A neutral v_Cd center in Hg5Cd5Te2S8 (space group P2_1) was studied in r²SCAN+rVV10, where its vacancy-induced change in total magnetic moment equals 0.00 μ_B.